the gas-phase dissociative ionization e⁻ + SiCl3(OCH2CF3) → SiCl2(OCH2CF3) + Cl⁺ + 2 e⁻
functional: ωB97M-V//ωB97X-D3(BJ)
remark: not checked against measurements
0 K thermochemical limit for the reaction: 17.84 eV

gas-phase NiCl2⁺ production via e⁻ + NiCl2(AsH3) → NiCl2⁺ + AsH3 + 2e⁻
functional: CCSD(T)//ωB97X-D3(BJ)
remark: not checked against measurements; a ground state's spin is unsure
0 K thermochemical limit for the reaction: 12.20 eV

gas-phase dissociative ionization e⁻ + GeH3(iBu) → GeH2(iBu) + H⁺ + 2 e⁻
functional: ωB97M-V//ωB97X-D3(BJ)
remark: not checked against measurements
0 K thermochemical limit for the reaction: 17.00 eV

the gas-phase dissociative electron attachment e⁻ + HfCpMe → HfMe⁻ + Cp
functional: PBE0-D3(BJ)//ωB97X-D3(BJ)
remark: not checked against measurements
0 K thermochemical limit for the reaction: 4.17 eV

electron-attachment-induced cleavage of vapor-phase BF3(NH3) into neutral BF2(NH3) and the atomic fluorine anion
functional: B2GP-PLYP-D3(BJ)//ωB97X-D3(BJ)
remark: not checked against measurements
0 K thermochemical limit for the reaction: 3.97 eV

the gas-phase dissociative electron attachment e⁻ + MoF2(NH2) → MoF2 + NH2⁻
functional: CCSD(T)//ωB97X-D3(BJ)
remark: not checked against measurements
0 K thermochemical limit for the reaction: 3.05 eV

gas-phase dissociative ionization e⁻ + InCl2(NMe3) → InCl2⁺ + NMe3 + 2 e⁻
functional: PBE0-D3(BJ)//ωB97X-D3(BJ)
remark: not checked against measurements
0 K thermochemical limit for the reaction: 9.24 eV

gas-phase reaction e + O2CH → HCO + O⁺ + 2e, parent molecule: the neutral radical of the formato ligand
functional: r²SCAN-D4//ωB97X-D3(BJ)
remark: not checked against measurements
0 K thermochemical limit for the reaction: 18.28 eV

gas-phase dissociative electron attachment e⁻ + WO(NMe2) → WO + NMe2⁻
functional: CCSD(T)//ωB97X-D3(BJ)
remark: not checked against measurements; a ground state's spin is unsure
0 K thermochemical limit for the reaction: 2.93 eV

the gas-phase dissociative ionization e⁻ + SiS → Si + S⁺ + 2 e⁻
functional: r²SCAN-D4//ωB97X-D3(BJ)
remark: not checked against measurements
0 K thermochemical limit for the reaction: 16.62 eV

electron-attachment-induced cleavage of vapor-phase RuO3F into neutral RuO2F and the atomic oxygen anion
functional: ωB97M-V//ωB97X-D3(BJ)
remark: not checked against measurements; unsure, as CCSD(T) disagrees
0 K thermochemical limit for the reaction: 1.39 eV

the gas-phase ion-pair formation e⁻ + Si(NEt2)(OMe)2 → Si(OMe)2⁺ + NEt2⁻ + e⁻
functional: B2GP-PLYP-D3(BJ)//ωB97X-D3(BJ)
remark: not checked against measurements
0 K thermochemical limit for the reaction: 9.69 eV

reaction GaH3(g) + e⁻ → GaH2⁺(g) + H(g) + 2e⁻
functional: B2GP-PLYP-D3(BJ)//ωB97X-D3(BJ)
remark: not checked against measurements
0 K thermochemical limit for the reaction: 10.31 eV

gas-phase dissociative ionization e⁻ + NtBu → (CH3)2CN + CH3⁺ + 2 e⁻, parent molecule: tert-butylnitrene
functional: PBE0-D3(BJ)//ωB97X-D3(BJ)
remark: not checked against measurements
0 K thermochemical limit for the reaction: 10.79 eV

electron-attachment-induced cleavage of vapor-phase SiBr3 into neutral SiBr2 and the atomic bromine anion
functional: ωB97M-V//ωB97X-D3(BJ)
remark: not checked against measurements
0 K thermochemical limit for the reaction: -1.24 eV

gas-phase dissociative ionization e⁻ + CuCl(SMe2) → CuCl + Me2S⁺ + 2 e⁻
functional: ωB97M-V//ωB97X-D3(BJ)
remark: not checked against measurements
0 K thermochemical limit for the reaction: 10.27 eV

gas-phase dissociative electron attachment e⁻ + TeCl(OEt) → TeCl⁻ + OEt
functional: r²SCAN-D4//ωB97X-D3(BJ)
remark: not checked against measurements; a structure keeps a stray imaginary mode
0 K thermochemical limit for the reaction: -0.19 eV

the gas-phase ion-pair formation e⁻ + CF2Br → CF2⁺ + Br⁻ + e⁻
functional: r²SCAN-D4//ωB97X-D3(BJ)
remark: not checked against measurements
0 K thermochemical limit for the reaction: 9.52 eV

the gas-phase ion-pair formation e⁻ + AlMe2(SiCl3) → AlMe2⁺ + SiCl3⁻ + e⁻
functional: PBE0-D3(BJ)//ωB97X-D3(BJ)
remark: not checked against measurements
0 K thermochemical limit for the reaction: 6.48 eV

the gas-phase dissociative electron attachment e⁻ + CHCl=CHCl → CHClCH + Cl⁻, parent molecule: (Z)-1,2-dichloroethylene
functional: PBE0-D3(BJ)//ωB97X-D3(BJ)
remark: not checked against measurements
0 K thermochemical limit for the reaction: 0.51 eV

gas-phase dissociative ionization e⁻ + SiH(OMe)3 → Si(OMe)3 + H⁺ + 2 e⁻
functional: r²SCAN-D4//ωB97X-D3(BJ)
remark: not checked against measurements
0 K thermochemical limit for the reaction: 17.50 eV

gas-phase dissociative ionization e⁻ + Ga(CH2tBu)Cl2 → GaCl2⁺ + CH2tBu + 2 e⁻
functional: r²SCAN-D4//ωB97X-D3(BJ)
remark: not checked against measurements
0 K thermochemical limit for the reaction: 11.16 eV

gas-phase dissociative electron attachment e⁻ + ZrCl3(SMe) → ZrCl3 + SMe⁻
functional: r²SCAN-D4//ωB97X-D3(BJ)
remark: not checked against measurements
0 K thermochemical limit for the reaction: 1.84 eV

reaction TaCl3Br2(g) + e⁻ → TaCl2Br2⁺(g) + Cl(g) + 2e⁻
functional: ωB97M-V//ωB97X-D3(BJ)
remark: not checked against measurements
0 K thermochemical limit for the reaction: 10.62 eV

gas-phase dissociative electron attachment e⁻ + Rh(hfac) → Rh⁻ + hfac, hfac: hexafluoroacetylacetonato
functional: PBE0-D3(BJ)//ωB97X-D3(BJ)
remark: not checked against measurements; a ground state's spin is unsure; an atom's spin-orbit lowering may be too small
0 K thermochemical limit for the reaction: 2.74 eV

gas-phase dissociative ionization e⁻ + Rh(C5Me5)(CO)2 → Rh(C5Me5)(CO)⁺ + CO + 2 e⁻
functional: B2GP-PLYP-D3(BJ)//ωB97X-D3(BJ)
remark: not checked against measurements
0 K thermochemical limit for the reaction: 8.55 eV

electron-induced dipolar dissociation of gaseous TiOBr2 into O⁻ and TiBr2⁺
functional: CCSD(T)//ωB97X-D3(BJ)
remark: not checked against measurements; some of this molecule's thresholds have a large triples correction
0 K thermochemical limit for the reaction: 13.43 eV

the gas-phase dissociative electron attachment e⁻ + Ta(SH)4 → Ta(SH)3 + SH⁻
functional: r²SCAN-D4//ωB97X-D3(BJ)
remark: not checked against measurements; a ground state's spin is unsure
0 K thermochemical limit for the reaction: 1.62 eV

the gas-phase dissociative ionization e⁻ + Nb(NtBu)Br2 → Nb(NtBu)Br + Br⁺ + 2 e⁻
functional: B2GP-PLYP-D3(BJ)//ωB97X-D3(BJ)
remark: not checked against measurements
0 K thermochemical limit for the reaction: 16.11 eV

gas-phase dissociative electron attachment e⁻ + OEt → MeCHO + H⁻, parent molecule: ethoxyl radical
functional: r²SCAN-D4//ωB97X-D3(BJ)
remark: not checked against measurements; a structure keeps a stray imaginary mode
0 K thermochemical limit for the reaction: 0.18 eV

electron attachment to an isolated Sr(O2CH)2 molecule with dissociation into neutral Sr(O2CH) and the O2CH⁻ anion
functional: B2GP-PLYP-D3(BJ)//ωB97X-D3(BJ)
remark: not checked against measurements
0 K thermochemical limit for the reaction: 2.16 eV

electron-impact production of Br⁺ from gaseous BBr with neutral B and 2 free electrons in the final state
functional: B2GP-PLYP-D3(BJ)//ωB97X-D3(BJ)
remark: not checked against measurements
0 K thermochemical limit for the reaction: 15.94 eV